At the HSE06 level, amorphous InGaZnO4 of low density (5.53 g/cm³) (remark: a learned potential made the glass) shows an In weight in the lowest unoccupied state of 23 %, a Ga weight in the lowest unoccupied state of 12 %, a Zn weight in the lowest unoccupied state of 14 % and an O weight in the lowest unoccupied state of 51 %.

According to HSE06, amorphous InSiO_x with In/Si = 14/1 (atomic ratio) (remark: a learned potential made the glass; not checked against measurements) has an In weight in the lowest unoccupied state of 47 %, a Si weight in the lowest unoccupied state of 1 % and an O weight in the lowest unoccupied state of 52 %.

At the HSE06 level, amorphous In-Ga-Mg-O (In:Ga:Mg = 1:1:1) (remark: a learned potential made the glass; not checked against measurements) shows an In weight in the lowest unoccupied state of 25 %, a Ga weight in the lowest unoccupied state of 12 %, a Mg weight in the lowest unoccupied state of 9 % and an O weight in the lowest unoccupied state of 54 %.

At the HSE06 level, amorphous InZnO_x with In/Zn = 1/3 (atomic ratio) (remark: a learned potential made the glass) shows an In weight in the lowest unoccupied state of 18 %, a Zn weight in the lowest unoccupied state of 36 % and an O weight in the lowest unoccupied state of 46 %.

At the HSE06 level, amorphous In-Ga-Zn-O (In:Ga:Zn = 3:1:1) (remark: a learned potential made the glass) shows an In weight in the lowest unoccupied state of 34 %, a Ga weight in the lowest unoccupied state of 6 %, a Zn weight in the lowest unoccupied state of 8 % and an O weight in the lowest unoccupied state of 52 %.

At the HSE06 level, amorphous InTiO_x with In/Ti = 5/1 (atomic ratio) (remark: a learned potential made the glass; not checked against measurements) shows an In weight in the lowest unoccupied state of 43 %, a Ti weight in the lowest unoccupied state of 2 % and an O weight in the lowest unoccupied state of 55 %.